Computed values

[r2SCAN] rhenium monosilicide (ReSi) in P213, cubic: shear elastic modulus = 99.3 GPa, E-modulus = 265 GPa
[r2SCAN] LaMn3Ni2 in P6/mmm: crystal density = 7.07 g/cm³, formation energy ΔEcp relative to the most competing phases = 44 meV atom⁻¹, cohesive energy per atom = 3.98 eV per atom, D(EF) = 0.67 per eV per atom
[r2SCAN] Ag2F3 in Pnma: V/N = 14.6 A^3/atom
[r2SCAN] CoF3 in C2: magnetization M = 0.20 μ_B/atom
[r2SCAN] LuB2C in Pbam, orthorhombic: V/N = 10.1 A^3/atom
[PBE] Si4B2O11 in I-4m2, tetragonal: theoretical lowest direct bandgap = 6.10 eV
[r²SCAN+rVV10] mercurous fluoride (HgF) in I4/mmm, tetragonal: crystal density = 10.26 g/cm³, cohesive energy per atom = 2.19 eV per atom; vs experiment: density 8.73 g/cm³
[r2SCAN] ordered Na0.5Li2.5BN2 in P21, monoclinic: magnetization M = 0.00 μ_B/atom
[r²SCAN+U] MnOF2 in Cc, monoclinic: theoretical lowest direct bandgap = 1.38 eV
[r2SCAN] V5OsGe2 in P-4m2, tetragonal: V/N = 13.2 A^3/atom
[r²SCAN+rVV10] L-antimony(III) oxyfluoride (remark: without LO-TO splitting): highest phonon wavenumber at q = 0 (without LO–TO splitting) = 619 1/cm
[PBE0] NaAuTl in Cmcm: E_f = -0.22 eV per atom